Computed values

YCrTaO6 (space group P-31c) / r2SCAN+U / D_calc 6.35 g/cm3
RbW3Cl9 (space group P-3) / r2SCAN+U / CBM effective mass 20.00 mₑ
PtGaTaO₆ (space group P4₂nm) / r2SCAN meta-GGA / Ta 5d electron count per atom (filled states) 2.3 / occupied Ta 5d band centre relative to the VBM -4.69 eV / O 2p electron count per atom (filled states) 4.9 / occupied O 2p band centre relative to the VBM -3.62 eV
Gd₂Ru₃Ge₅ (space group Ibam) / r2SCAN meta-GGA / elastic modulus c44 91.0 GPa / elastic modulus c55 58.7 GPa / elastic modulus c66 73.2 GPa
Rb₂GdIrO₆ (space group Fm3̄m) / r2SCAN meta-GGA (remark: With all its spins parallel, the crystal lies 30 meV per spin above this order in r2SCAN, which is far more than in the model. So its spins don't follow the model, and none of these values can be relied on) / paramagnetic Curie temperature θp 56 K
ScMgHf₂ (space group P4mm) / r2SCAN meta-GGA / calculated band gap with SOC 0.00 eV
Rb₂CuCrS₄ (space group Fddd) / r2SCAN+rVV10 / saturation magnetization 0.057 T / electron spin polarisation at εF 100 %
Bi2SbSe4 (space group C2/m) / r2SCAN+rVV10 / electric field gradient Vzz at Bi -22.1 ×10²¹ V/m² / Bi quadrupolar asymmetry parameter ηQ 0.45 / magnitude of e²qQ/h at the Bi site 225 MHz / highest NQR transition frequency for Bi 36.9 MHz / electric field gradient Vzz at Sb -27.2 ×10²¹ V/m² / Sb quadrupolar asymmetry parameter ηQ 0.04
Na₄BiInO₆ (space group C2) / r2SCAN + SOC / SOC-corrected r2SCAN band gap 2.10 eV
Na3PmTb2Te6 (space group C2/m) / HSE06 hybrid DFT (remark: 4f levels left out) / calculated minimum direct band gap 2.36 eV / calculated band gap with SOC 1.43 eV / calculated smallest same-k valence-to-conduction gap with SOC 2.23 eV
AgMo₃O₆(PO₄)₂ (space group P2₁/m) / HSE06 hybrid DFT / calculated band gap 2.1 eV
MgAg₄As₂ (space group R3̄m) / HSE06 hybrid DFT / calculated band gap 0.0 eV